Calculated properties

Task: estimate the r2SCAN result for SrPdAuSi2 (space group I-4m2).
Answer: reflection dip wavelength λ_dip 440 nm and reflectance at the dip 35 %

Task: estimate the r2SCAN result for tetragonal Ti₄CoZn (space group #123).
Answer: reflection dip wavelength λ_dip 390 nm and reflectance at the dip 47 %

Q: What does r2SCAN give for rhombohedral AgTiS₂ (space group #166)?
A: The reflection dip wavelength λ_dip is 440 nm and the reflectance at the dip is 22 %.

Q: What does r2SCAN give for Sc8CTe4S3 (space group R-3m)?
A: The reflection dip wavelength λ_dip is 470 nm and the reflectance at the dip is 27 %.

Q: What does r2SCAN give for orthorhombic YZrIr (space group #62)?
A: The reflection dip wavelength λ_dip is 490 nm and the reflectance at the dip is 39 %.

Q: What does r²SCAN+rVV10 give for FrPd2Sb (space group Pmmn)?
A: The reflection dip wavelength λ_dip is 520 nm and the reflectance at the dip is 33 %.

Q: What does r2SCAN give for SrCaRhP (space group Amm2)?
A: The reflection dip wavelength λ_dip is 540 nm and the reflectance at the dip is 42 %.

Q: What does r2SCAN give for cubic BiPd₆O₈ (space group #225)?
A: The reflection dip wavelength λ_dip is 540 nm and the reflectance at the dip is 30 %.

Q: What does r2SCAN give for hexagonal YZr₂Cu₆ (space group #191)?
A: The reflection dip wavelength λ_dip is 740 nm and the reflectance at the dip is 69 %.

Q: What does r²SCAN+rVV10 give for cubic CeTe (space group #221)?
A: The reflection dip wavelength λ_dip is 670 nm and the reflectance at the dip is 24 %.

Q: What does r2SCAN give for cubic LiRhAl₂ (space group #225)?
A: The reflection dip wavelength λ_dip is 520 nm and the reflectance at the dip is 31 %.

Q: What does r2SCAN give for Mg3IrAg2 (space group Cmmm)?
A: The reflection dip wavelength λ_dip is 420 nm and the reflectance at the dip is 56 %.

Task: estimate the r2SCAN result for tetragonal Ba₂Au₄Zn₃Ge (space group #115).
Answer: reflection dip wavelength λ_dip 540 nm and reflectance at the dip 65 %

Q: What does r2SCAN give for Ir3Ga4 (space group R-3m)?
A: The reflection dip wavelength λ_dip is 650 nm and the reflectance at the dip is 45 %.

Q: What does r2SCAN give for tetragonal ordered Ti₂Ga₀.₅Al₀.₅ (space group #123)?
A: The reflection dip wavelength λ_dip is 390 nm and the reflectance at the dip is 45 %.

Task: estimate the r2SCAN result for tetragonal BaPt₂ZnGa (space group #119).
Answer: reflection dip wavelength λ_dip 440 nm and reflectance at the dip 45 %

Task: estimate the r2SCAN result for orthorhombic Sr₂SnSi₂ (space group #65).
Answer: reflection dip wavelength λ_dip 550 nm and reflectance at the dip 38 %

Task: estimate the r2SCAN result for NaIrAs (space group P4/nmm).
Answer: reflection dip wavelength λ_dip 690 nm and reflectance at the dip 28 %

Task: estimate the r²SCAN+rVV10 result for cubic Y₄SnBi₃ (space group #221).
Answer: reflection dip wavelength λ_dip 560 nm and reflectance at the dip 34 %

Q: What does r2SCAN give for AgPdPt2O6 (space group Cmmm)?
A: The reflection dip wavelength λ_dip is 420 nm and the reflectance at the dip is 32 %.

Q: What does r2SCAN give for tetragonal SrAg₂Si₂ (space group #139)?
A: The reflection dip wavelength λ_dip is 610 nm and the reflectance at the dip is 32 %.

Task: estimate the r2SCAN result for cubic PtAlSi (space group #216).
Answer: reflection dip wavelength λ_dip 500 nm and reflectance at the dip 14 %

Task: estimate the r2SCAN result for hexagonal La₃NiGa₃Ge₂ (space group #189).
Answer: reflection dip wavelength λ_dip 520 nm and reflectance at the dip 50 %

Task: estimate the r2SCAN result for rhombohedral YScAs₂ (space group #166).
Answer: reflection dip wavelength λ_dip 400 nm and reflectance at the dip 37 %